PET-OMat-S (machine-learned potential) gives the (1 0 0) surface of Pd3Te2 (Cmcm, #63) (3.9-Å-thick slab) a surface energy σ of 0.31 J/m².
HSEsol predicts that Ti4AlN2O (Amm2, #38) has a calculated band-gap energy of 0.00 eV.
BLYP predicts that the (1 0 0) surface of Zn2Ga2Al3 (C2/m, #12) (5.7-Å-thick slab) has an electron work function of 3.66 eV.
HSE06 gives a Nb-for-vanadium substitution (Nb_V) in Sc2VRh5B2 (P4/mbm, #127) (substitution level 1/4) a density of states N(E) averaged over approximately E_F ± 0.4 eV of 0.178 states/eV per atom, a spin polarization near E_F of 6.74 %, a net spin magnetization integrated over the cell of 6.407 μ_B and a largest local magnetic moment (spin contribution) of 1.861 μ_B.